Task: estimate the RPA@PBEsol//r²SCAN+rVV10 result for Mo(CO)6 adsorbed on Si(111), with one H on each top Si atom (coverage 0.87 per nm², intact) (remark: not checked against measurements).
Answer: E<sub>ad</sub> (negative values indicate attraction to the surface) -0.25 eV

Q: What does ωB97M-V//r²SCAN+rVV10 give for SiMe3(NMe2) adsorbed on α-cristobalite SiO2(101) with 2.4 OSiMe3 and 2.4 OH per nm² (coverage 0.61 per nm², intact) (remark: not checked against measurements; one of several forms of this termination)?
A: The E<sub>ad</sub> (negative values indicate attraction to the surface) is -0.68 eV.

Task: estimate the RPBE-D3//r²SCAN+rVV10 result for ZrCp2Me2 adsorbed on hydroxylated α-Al2O3(0001), with 15.3 bridging OH per nm² (associative (non-dissociative) adsorption at 0.73 nm⁻²) (remark: not checked against measurements).
Answer: E<sub>ad</sub> (negative values indicate attraction to the surface) -0.91 eV

Task: estimate the ωB97M-V//r²SCAN+rVV10 result for NO adsorbate on NH<sub>2</sub>/NH-terminated β-Si<sub>3</sub>N<sub>4</sub>(0001) (6.0 NH<sub>2</sub> nm⁻², 6.0 NH nm⁻²) (associative (non-dissociative) adsorption at 0.67 nm⁻²) (remark: not checked against measurements).
Answer: E<sub>ad</sub> (negative values indicate attraction to the surface) -0.10 eV

Q: What does HSE06-D3//r²SCAN+rVV10 give for tricarbonyl(2,3-dimethylbutadiene)ruthenium adsorbed on hydroxylated monoclinic HfO2(-111), with 2.3 terminal OH and 2.3 bridging OH per nm² (coverage 0.76 per nm², intact) (remark: not checked against measurements)?
A: The E<sub>ad</sub> (negative values indicate attraction to the surface) is -1.12 eV.

Q: What does r²SCAN+rVV10//rev-vdW-DF2 give for Mo(CO)6 adsorbed on Mo(110) precovered with 4.6 O per nm² (1.75 nm² cell) (remark: the same calculation in rev-vdW-DF2 missed its lab check on clean surfaces)?
A: The adsorption energy, with more negative values meaning stronger binding is -4.76 eV and the change in E<sub>ads</sub> with respect to the pristine surface (positive = less strongly bound) is 0.50 eV.